An O atom (neighbours Ga at 1.81 Å (which has 3 O), Zn at 2.00 Å (4 O), In at 2.07 Å (6 O); 2.91 Å from the defect) at interstitial H (charge -1; as H on metal; nearest metals Ga at 1.6 Å, Zn at 3.0 Å, In at 3.0 Å, Zn at 3.1 Å and Ga at 3.2 Å) in amorphous InGaZnO4 (cooled at 270 K/ps) was studied in HSE06 on r2SCAN geometries (remark: such values missed their lab check; a learned potential made the glass; usually not the lowest form at this charge; includes a lasting rearrangement of the glass), where its ¹⁷O quadrupolar coupling constant C_Q equals 5.54 MHz and its η_Q equals 0.46.